First-principles data

At the r2SCAN level, antimony-doped P6₃mc ZnO with 1.39% substitution on the zinc sublattice (5.9×10²⁰ dopant atoms/cm³) (neutral impurities periodically arranged on sites of 3m symmetry, cell dimensions from r2SCAN for the undoped crystal) (remark: not checked against measurements; another form is close in energy, and other methods may prefer it) shows a Δ_SOC(EF − EC) for the undoped host with rigid bands at the same electron concentration n of 0.000 eV.
According to r2SCAN+rVV10, one NH3 molecule in FSG (SiOF) with 7 at.% F (modeled as Si36F8O68) (single-cell bottleneck, center-to-nearest-atom distance 2.37 Å in the pristine glass, closest approach 1.89 Å between H and F) (remark: the glass is a bond-switching model) has a hop length of 2.8 Å, a maximum net displacement of a glass atom in the jump over the barrier of 0.5 Å, a diffusion barrier of that individual hop from its less stable site, with coarser settings of 0.40 eV and an energy barrier for that single jump from its lower-energy side at coarser settings of 0.56 eV.
According to r2SCAN+rVV10, a single Cu adatom on Cu(111) with a 3:1 Cu:Cr mixed surface layer (remark: not checked against measurements; the added element's arrangement is assumed) has a lowest hopping diffusion barrier of 0.439 eV.
According to r2SCAN+rVV10//rev-vdW-DF2, RuF3 adsorbed on Ru(0001) (remark: the same calculation in rev-vdW-DF2 missed its lab check on binding energies; some starts fell apart, so it may be short-lived) has a ΔG_ads (harmonic approximation, 200 °C, 10 Pa) of -3.03 eV, a ΔG_ads (harmonic approximation, 300 °C, 10 Pa) of -2.72 eV and a ΔG_ads (harmonic approximation, 400 °C, 10 Pa) of -2.42 eV.
According to optB88-vdW//r2SCAN+rVV10, the reaction [C4H10O3P]* + Ru(tmm)(CO)3 → [C4H10O3P]Ru(tmm)(CO)2* + CO (Ru(tmm)(CO)3 = tricarbonyl(trimethylenemethane)ruthenium) at a full inhibitor layer of butylphosphonic acid (bound by BuPO3H2 + OH* → PC4H10O3* + H2O; 3.3 per nm²), less one molecule per cell, on amorphous HfO2 surface with an OH density of 6.7 nm⁻² (surface cell area 1.19 nm²) (remark: not checked against measurements; an unconfirmed saddle; one patch of a glass that a learned potential made) has an ETS relative to the separated reactants of 0.74 eV and an activation barrier from the adsorbed state of 1.74 eV.
According to r2SCAN+rVV10, restructured a-InGaZnO4 with OH groups after adsorption of 3.4 HF molecules per nm² (1.16 nm² supercell) (remark: a rebuilt layer, which a real surface needn't reach; from a provisional projection; one patch of a glass that a learned potential made) has an avg. ICOHP (In–O back bonds, intact), before modification, surface In binding 1 added F of -3.99 eV and an avg. ICOHP (In–O back bonds, intact), after modification, surface In bound to 1 added F of -3.62 eV.
At the HSE06-D3(BJ)//r2SCAN+rVV10 with a ωB97M-V cluster correction level, the reaction SiH2Cl2(g) → SiH2Cl* + Cl* (dissociative adsorption) at the two atoms of one dimer (bare Si and bare Si) on otherwise H-covered Si0.75Ge0.25(001)-2×1 (2.41 nm² cell) (remark: r2SCAN+rVV10 missed its lab check on barriers; one random arrangement of the alloy) shows an activation energy from the adsorbed state of 0.10 eV, an ETS relative to separated reactants of -0.42 eV, an energy barrier of the reverse step of 2.07 eV and an energetic span δE, max(Ej − Ei) with state j after state i of 0.10 eV.
According to HSE06 on r2SCAN geometries, an O atom (bonded to 2 Ga and 1 Zn at 1.83 to 1.90 Å) in amorphous In-Ga-Zn oxide (In:Ga:Zn = 1:3:2) (defect-free, quenched sample 7) (remark: such values missed their lab check; a learned potential made the glass) has a ¹⁷O quadrupole coupling C_Q (eQV_zz/h) of 5.19 MHz.